Simulation summary

crystal & symmetry & case & method & remark & result \\
\hline
amorphous indium gallium zinc oxide with an atomic ratio of In:Ga:Zn = 2:3:1 & - & O atom (bonded to 1 Ga and 2 Zn; 3.96 Å from the defect) at an O vacancy (charge +2; the missing O was bonded to 1 In and 2 Ga; nearest metals Ga at 2.0 Å, In at 2.0 Å, Ga at 3.0 Å, Ga at 3.1 Å and Ga at 3.5 Å) & r2SCAN & such values missed their lab check; a learned potential made the glass & oxygen-17 quadrupolar coupling C_Q 4.55 MHz; EFG asymmetry parameter η 0.66 \\
β-Si$_3$N$_4$(0001) surface with 6.0 OH groups and 6.0 NH groups per nm² & - & etch step (*N)2(*NH)Si(OH) + HF(g) + NH3(g) → (*N)(*NH)SiF(OH) + *NH + NH3(g) (HF breaking the Si-N back bond (to *N), with NH3 as the proton's relay), supercell cross-section 1.50 nm² & transition-state theory on HSE06-D3(BJ)//r²SCAN+rVV10 & r2SCAN+rVV10 missed its lab check on barriers; a higher saddle may lie on the way; a proton is already shared or passed in the adsorbed state; the saddle covers only a later part of the step; the surface is metastable, as it has a lower form & base-10 logarithm of the first-order rate constant in s⁻¹ for reaction of the adsorbed reactant at 25 °C -12.5; base-10 logarithm of the first-order rate constant in s⁻¹ for reaction of the adsorbed reactant at 250 °C -1.2; base-10 logarithm of the first-order rate constant in s⁻¹ for reaction of the adsorbed reactant at 600 °C 4.9 \\
Al(CH$_3$)Cl on η2-CuAl(001) with mixed Al/Cu termination (cell axes ordered b < c < a) & - & - & rev-vdW-DF2 & this method missed its lab check & formation energy ΔE$_f$ with respect to solid aluminum and gaseous CH$_4$, HCl and H$_2$ -1.59 eV \\
Ga_Hf point defect close to the interface of amorphous HfO$_2$ on amorphous InGaZnO$_4$ & - & within a-HfO$_2$, 5.9 Å beyond interface 2, first shell of 7 O & HSE06 & one site in one model; involves a charge at which the stack's own anions bond to each other; this method missed its lab check & effective U for charge state 0 -0.97 eV \\
Si(100)-(2×1):H with one H bonded to each Si of every dimer & - & band of the bend of CH bonded to two C and Si (mixed with the C-C stretch of CH bonded to two C; the 2nd highest in wavenumber of 3 such; one mode per cell) at the reacting site after the step Si-H* + CoCp2 → Si-C5H5* + CoH(C5H5), supercell cross-section 1.2 nm² & PBEsol & not checked against measurements; the product may have lower forms & I$_{IR}$ per cell (E ⊥ surface) 0.6 km/mol \\
amorphous In-Ga-Zn oxide (In:Ga:Zn = 1:4:1) & - & Ga atom (neighbours O at 1.84, 1.86 and 1.89 Å; H at 1.59 Å; nearest metal Ga at 3.06 Å; 1.59 Å from the defect) at an O vacancy holding one H (charge -1; as H on metal; the missing O was bonded to 1 In and 3 Ga; nearest metals Ga at 1.8 Å, Ga at 2.0 Å, In at 2.5 Å, Ga at 2.5 Å and Ga at 3.1 Å) & LAK on r²SCAN geometries & such values missed their lab check; a learned potential made the glass; metals trap two of the electrons, and in HSE06 such forms are almost never as stable as charge +1; the sign means little, as η is near 1 & nuclear quadrupole coupling constant C_Q of ⁷¹Ga 9.0 MHz; EFG asymmetry parameter η 0.93 \\
reaction Ni(CH2CHCH2)(Cp)* → Ni(CH2CHCH2)* + (Cp)* on Si-terminated NiSi2(111) precovered with 2.6 N(CH3)2 per nm² & - & cell cross-section 1.15 nm^2 & rev-vdW-DF2 & this method missed its lab check on clean surfaces' barriers; the clean surface's value is doubtful; it binds differently on the clean surface & transition-state energy relative to that on the clean surface, both referenced to the gas phase 0.55 eV \\
Al3Hf & I4/mmm & free-standing 0.7 nm thick (112) film, D022 structure, 3 atomic layers, 300 K, current along [1-10] & PBEsol on rescaled r²SCAN geometries & not checked against measurements & width-normalized ballistic conductance 4.82 G₀/nm; ballistic conductance per unit cross-sectional area 0.530 ×10¹⁵ S/m²; ballistic G/A as a fraction of the bulk value 1.15; bulk-normalized conductivity (CRTA, same τ as bulk) 0.531 \\
amorphous indium gallium zinc oxide with an atomic ratio of In:Ga:Zn = 1:3:6 & - & In atom (neighbours O at 2.10, 2.13, 2.17 and 2.20 Å; H at 1.87 Å; nearest metal Ga at 3.24 Å; 1.86 Å from the defect) at an O vacancy holding one H (charge +1; as H on metal; the missing O was bonded to 3 In and 1 Zn; nearest metals In at 2.2 Å, In at 2.5 Å, Zn at 2.5 Å, In at 2.5 Å and In at 3.0 Å) & r²SCAN ΔSCF & not checked against measurements; a learned potential made the glass; without the cell's charged background, about 0.2 eV higher per unit of positive charge & In 3d core-level binding energy shift relative to the In average in the defect-free film 0.35 eV \\
amorphous In-Zn-O with In:Zn = 2:1 & - & O atom (neighbours In at 2.12 Å (which has 6 O), In at 2.14 Å (3 O), Zn at 2.15 Å (4 O), In at 2.20 Å (5 O); 2.47 Å from the defect) at an O vacancy with one H 3.6 Å away (charge 0; as H on metal; the missing O was bonded to 3 In; the metals nearest to the vacant site are In at 2.0 Å, In at 2.0 Å, In at 2.7 Å, In at 3.4 Å and In at 3.5 Å) & LAK on r²SCAN geometries & a learned potential made the glass; it may ionize in a larger cell; this form is never the stable one in HSE06 & s-projected atomic spin population (PAW sphere) 0.003 electrons; p spin population ρ$_p$ inside the atom's PAW sphere 0.042 electrons \\
wurtzite zinc(II) oxide & - & Mg$_{\mathrm{Zn}}$–Sn$_{\mathrm{Zn}}$ center, charge state +1, total spin 1/2, point group approx. Cs & PBEsol on HSE06 geometries & probably depends on the cell's size & N↑ − N↓ summed over all Mg atoms 0.01 electrons; N↑ − N↓ summed over all O atoms 0.61 electrons; N↑ − N↓ summed over all Sn atoms 0.11 electrons; N↑ − N↓ summed over all Zn atoms 0.27 electrons \\
amorphous HfO$_2$ with 6.7 OH groups/nm² & - & O atom (bonded to C, and to Hf of the surface; accepting an H bond from O) of intact adsorbed HCHO, adsorbed at an areal density of 0.84/nm² & r²SCAN+rVV10 & one small patch, and a learned potential made the glass; at best metastable, as a reacted form is lower; a bond of the surface opens & internuclear distance of the oxygen-carbon bond 1.36 Å; adsorbate–surface O–Hf bond length 2.09 Å; H-bond distance as acceptor, measured to the H on the donor O 1.84 Å; height above the topmost non-hydrogen atom of the adsorbate-free surface 0.0 Å \\
baddeleyite (zirconium dioxide) & - & Pd$_{\mathrm{Zr}}$ center, total magnetization (μB): 0 for q = 0, 1 for q = -1 & HISS & the host also self-traps holes; such values missed their lab check & E$_{em}$^vert (h⁺ capture, initial q = -1) 1.26 eV; E$_{opt}$ (vertical), hole photoionization to the valence band from charge 0 3.99 eV \\
F/Ag(111) with 27.8 F atoms nm⁻² adsorbed on the originally clean surface & - & 0.86 nm^2 surface supercell & r²SCAN+rVV10 & a rebuilt layer, which a real surface needn't reach & initial-state mean Bader charge of the surface silver atoms that go on to bond 3 added F 0.01 e; mean QTAIM (Bader) atomic charge of surface Ag in the modified surface, 3 added F attached 0.41 e; average backbond length to Ag before the modification for surface Ag bound to 3 of the added F (intact backbonds only) 2.881 Å; post-modification average Ag–Ag back-bond distance (unbroken bonds) at surface Ag sites with 3 added F 2.880 Å \\
short-circuited Mo(110)/Hf$_{0.5}$Zr$_{0.5}$O$_2$(001)/Mo(110) capacitor with a polar Pca2_1 film & - & 8 cation planes thick, ordered alloy, bcc Mo strained to fit the film, abrupt single-domain model, polarization counted from cubic fluorite, with 1/2 O removed and 1/2 N added for each outermost cation at its top interface, at the bottom electrode & r²SCAN+rVV10 & this method missed its lab check; includes any change in the interface's bonding & n-type SBH difference between polarization states (away from minus toward the electrode) 0.04 eV; effective screening length 0.003 Å \\
AlSb & F-43m & Ir on Al's site & DD-RSH-CAM & - & emission FWHM at 300 K for hole capture in charge state -1 0.23 eV \\
clean (10-10) facet of GaN & - & ordered monolayer of the carboxylic acid C5H10O2 (R-COOH → RCOO* + H*, R = butyl, H* on a surface anion), coverage 4.06 molecules nm⁻², 2 per surface cell & rev-vdW-DF2 & not checked against measurements & grafting energy per molecule from the vapour onto the ungrafted surface (favourable when negative) -3.37 eV; ΔE$_{rxn}$ per unit area (vs uncoated surface + gas, negative if exothermic) -13.7 eV/nm² \\
homogeneous gas reaction in which W(CO)$_5$ oxidatively adds HF to afford WHF(CO)$_5$ & - & - & ωB97M-V//ωB97X-D3(BJ) & this method missed its lab check on transition metals' reaction enthalpies; the path may end in a higher isomer of the product & heat of reaction ΔH at 298 K -81.4 kJ/mol; reaction Gibbs free energy (T = 100 °C, p = 1 bar) -34.0 kJ/mol; reaction Gibbs free energy (T = 200 °C, p = 1 bar) -21.2 kJ/mol; reaction Gibbs free energy (T = 300 °C, p = 1 bar) -8.6 kJ/mol; reaction Gibbs free energy (T = 400 °C, p = 1 bar) 3.9 kJ/mol \\
SiH$_2$Cl$_2$ on silicon-terminated CoSi$_2$(111) with a pre-existing acetylacetonate (acac) coverage of 3.4 per nm² & - & 1.49 nm² cell, acac: acetylacetonate & optB88-vdW//rev-vdW-DF2 & the same calculation in rev-vdW-DF2 missed its lab check on clean surfaces; the surface itself rearranges; the layer rearranges into a lower form than its reference; an adsorbed state may be short-lived; the layer has a lower arrangement that the search missed & ΔE$_{ads}$ (negative for stable adsorption) -0.35 eV \\
amorphous Si2N2O with 1.7 NH2, 3.4 OH and 3.4 NH per nm² & - & etch step (*NH)2(*O)SiF + HF(g) + NH3(g) → (*NH)(*O)SiF2 + *NH2 + NH3(g) (HF breaking the Si-N back bond, with NH3 as the proton's relay), at the Si that starts bonded to F at 1.59, O at 1.64, N at 1.69 and N at 1.71 Å, whose 1.71 Å bond breaks, 1.18 nm² cell & transition-state theory on RPBE//r²SCAN+rVV10 & r2SCAN+rVV10 missed its lab check on barriers; a higher saddle may lie on the way; a proton is already shared or passed in the adsorbed state; its edge-sharing tetrahedra may be unusually reactive; one patch of a glass that a learned potential made; one site of one small amorphous model; the surface is metastable, as it has a lower form & base-10 logarithm of the first-order rate constant in s⁻¹ for reaction of the adsorbed reactant at 25 °C -1.7; base-10 logarithm of the first-order rate constant in s⁻¹ for reaction of the adsorbed reactant at 250 °C 4.1 \\
amorphous Ga-Zn-O with Ga:Zn = 5:1 & - & O atom (bonded to 2 Ga and 1 Zn at 1.82 to 1.89 Å), no defects, quench #5 & HSE06 on r²SCAN geometries & such values missed their lab check; a learned potential made the glass & oxygen-17 quadrupolar coupling C_Q 5.44 MHz \\
reaction Al(CH3)3* → Al(CH3)2* + CH3* on Al-terminated RuAl(100) precovered with 2.5 (EtCp) per nm² & - & cell cross-section 1.61 nm^2 & rev-vdW-DF2 & this method missed its lab check on clean surfaces' barriers; the barrier may be far too high, as the path may not begin at the reactant's lowest pose; the saddle has no imaginary mode on a rigid slab; the layer rearranges into a higher form than its reference, and a lower one may exist; the search may have missed a lower arrangement of the layer; it binds differently on the clean surface; the clean surface's cell may differ in width & transition-state energy relative to that on the clean surface, both referenced to the gas phase 0.67 eV \\
Si-Ge bond breaking by F⁻(aq) in SiGe modeled as a Si(GeH$_3$)(OH)$_2$-GeH$_3$ cluster & - & +1 explicit H2O, [etchant] = 1 M, associative route & ωB97M-V/SMD//B3LYP-D4 & this method missed its lab check; with so few waters the barrier may be far off; ωB97M-V's barriers for Ge and SiGe are far above those from measured etch rates & activation free energy at 25 °C (largest rise from the reactants or any earlier minimum) 19.1 kJ/mol; log10 of the Eyring rate constant per bond (s⁻¹) at 25 °C and 1 M etchant 9.4 \\
SiO$_2$/Si(110) & - & Si atom (bonded to 3 Si at 2.33 to 2.36 Å; 2.2 Å from the defect's centre; 2.9 Å into the Si from the interface) at a Si vacancy (charge -1; spin moment 1 μB; 2.9 Å into the Si from the interface) in a stack & r²SCAN ΔSCF on HSE06 geometries & atoms' shifts narrowly missed their lab check; one small model of the interface; the mean of any spin-split line; includes a move of the unpaired electrons, which photoemission may not show; the frozen core made Si's shifts 12% too large in test molecules & silicon 2p core-electron binding energy relative to its average inside the Si with the defect absent -1.12 eV \\
Ti-on-W substitutional defect in suspended monolayer 2H-WS$_2$ subjected to 2% equibiaxial tension & - & - & HSE06 & a charge is only barely stable; such values missed their lab check & E(-/2-) - E$_{VBM}$ 1.84 eV; E$_{CBM}$ - E(-/2-) 0.04 eV; vacuum-aligned ε(-1/-2) -4.19 eV \\
the reaction AlBr2* → AlBr* + Br* on W(110) & - & - & harmonic transition-state theory on rev-vdW-DF2 & this method missed its lab check on barriers; a bond is so stretched that an adsorbate may be little more than its pieces & log10 of the rate constant of the forward reaction in s⁻¹ at 200 °C 12.2; log10 of the rate constant of the forward reaction in s⁻¹ at 300 °C 12.3; log10 of the rate constant of the forward reaction in s⁻¹ at 400 °C 12.3 \\
Cp(ads) → cyclo[CCHCHCHCH](ads) + H(ads) on the Al-terminated (10-11) surface of Ni$_2$Al$_3$ & - & - & RPBE//rev-vdW-DF2 & a much lower path may exist & activation energy from the adsorbed reactant 1.70 eV \\
dissociation of adsorbed CH$_3$CCCCH$_2$ into adsorbed CH$_3$CC and CH$_2$C on the Al/Rh-terminated RhAl(110) surface bearing 4.9 AlCl per nm² & - & cell cross-section 1.01 nm^2 & r²SCAN+rVV10//rev-vdW-DF2 & the same calculation in rev-vdW-DF2 missed its lab check on clean surfaces' barriers; an adsorbed state may be short-lived & activation energy from the adsorbed reactant 1.34 eV \\
unsupported (111) nanosheet comprising 6 cationic layers of orthorhombic Pca21-ZrO$_2$ & - & polar axis c, with 1 × (OH⁻ added on the positive face and H⁺ added on the negative face), doped with 1 Si for Zr per 46 Å² cell, dopants in the outermost cation layer at the polarization's positive face & r²SCAN on r²SCAN+rVV10 geometries & not checked against measurements & reaction energy for Si doping from alpha-cristobalite, expelling monoclinic-phase ZrO$_2$ 0.788 eV per Si \\
monolayer PtS2 on a polar monolayer of α-In2Se3-type Ga2Te3 & - & 2×2 on √3×√3 cells, rotated by 30°, the polar layer strained to fit, as the polar layer's dipole switches from away from PtS2 to toward it & HSE06 on r²SCAN+rVV10 geometries & not checked against measurements & change in the conduction band discontinuity ΔE$_c$ (PtS$_2$ minus polar layer) -0.950 eV; mean electrostatic potential shift Δφ at the atoms of PtS$_2$ minus that at the atoms of the polar layer 0.883 V \\
Ga7AlAs8 & F-43m & Mg on Ga's site, an ordered alloy, on the 24g site with 4 As neighbours at a mean 2.46 Å & r2SCAN & - & QTAIM charge of the Mg atom with the defect in the -1 charge state 1.59 e \\
gas-phase dissociative electron attachment e⁻ + CoCp(CO)(NMe3) → CoCp(CO)⁻ + NMe3 & - & - & B2GP-PLYP-D3(BJ)//ωB97X-D3(BJ) & not checked against measurements; a ground state's spin is unsure; spin-contaminated & thermodynamic threshold (T = 0 K) -0.37 eV \\